Calculated properties

monoclinic Hf3Ti2NbO10 (hafnium titanium niobium oxide) (Cm), neutral vacant Hf site (site 1 of 3), 48-atom cell | PBEsol+DMFT | largest long-lived d-shell local moment in the paramagnetic state: 0.965 μ_B | max. instantaneous d moment: 1.522 μ_B
MgSc3Pd12 (P4/mmm), neutral Sc vacancy (site 2 of 2), 32-atom cell, from the pure elements | r2SCAN+D3(BJ) | formation energy: 5.23 eV
orthorhombic Sc2Zn3In3 intermetallic (Pmmm), Nb atom occupying a Sc lattice site, 1 in 8 | r2SCAN+SOC | substitutional energy: 0.97 eV
orthorhombic YZn2Sn2 intermetallic (Cmcm), (001) facet, 6.5 Å film | r2SCAN meta-GGA | E_vac − EF: 4.18 eV
triclinic Sn2Si5CGe6 (P1), neutral antisite Si on the Sn sublattice (site 2 of 2), 28-atom cell, from the pure elements | DFT-LDA (remark: doubtful: it includes the strain energy of another functional's geometry) | formation energy: -0.24 eV
triclinic Ti3Au3Zn3AlGa2 (P-1) | DFT (PBEsol) | theoretical Eg: 0.00 eV
CuAg5Al9 (C2) | r2SCAN meta-GGA | density: 5.883 g/cm3 | average nearest-neighbor distance ⟨dNN⟩: 2.687 Å | lattice parameter a: 4.868 Å | length of lattice vector b: 13.71 Å | lattice constant c: 7.175 Å | β (conventional cell): 94.48 °
trigonal GeSeTe (P3m1), 2D sheet, 3 layers | rMS-RPBEl | density of states within about 0.2 eV of the Fermi energy: 0.564 states/eV per atom
rock-salt PbS, Cu atom occupying a Pb lattice site, 25% Cu | DFT-LDA | theoretical ε(lowest unoccupied) − ε(highest occupied): 0.000 eV
tetragonal VMo2B2 (vanadium molybdenum boride) (P4/mbm), (101) facet, 9.6 Å film | HSE06 hybrid DFT | density of states within about 0.2 eV of the Fermi energy: 0.380 states/eV per atom
rhombohedral HfTa2NbC4 (hafnium tantalum niobium carbide) (R3m), (11-20) facet, 6.3 Å film | HSE06 hybrid DFT (remark: doubtful: it includes the strain energy of another functional's geometry) | specific surface energy: 3.63 J m-2
trigonal ScAgP2Se6 (P-31c), 2D sheet, 4 layers | HSE06+D3 (remark: doubtful: the cell may not be fully relaxed) | theoretical lowest direct band-gap energy E_dir: 2.666 eV
monoclinic TaPd3 intermetallic (P2_1/m) | DFT (PBEsol) (remark: without LO-TO splitting) | top zone-centre optical mode: 230 cm^-1
triclinic ordered Cd2Sn2.5Ge0.5O8 (P-1), neutral vacant O site (site 5 of 8), 26-atom cell | DFT (PBEsol) | theoretical largest Eg near the Fermi energy: 0.834 eV | theoretical ε(lowest unoccupied) − ε(highest occupied): 0.834 eV
tetragonal KMg4Sb3 (potassium magnesium antimonide) (P4/mmm) | HLE17 | theoretical largest Eg near the Fermi energy: 1.356 eV | theoretical ε(lowest unoccupied) − ε(highest occupied): 1.356 eV
tetragonal K2CdSiTe4 (I-42m), (100) facet, 8.5 Å film | DFT-LDA (remark: doubtful: it includes the strain energy of another functional's geometry) | specific surface energy: 0.26 J m-2